crystal & system & functional & remark & infrared intensity (per cell, field normal to the surface) [km/mol] \\
\hline
otherwise H-covered Si(110) & band of the Si-H stretch of SiH bonded to three Si (2 modes per cell) at the reacting site after the step SiH2Cl2(g) → SiH2Cl* + Cl* (at two bonded surface atoms (bare Ge and bare Ge)), 1.3 nm² cell & GGA-PBEsol & not checked against measurements; the product may have lower forms & 6.9 \\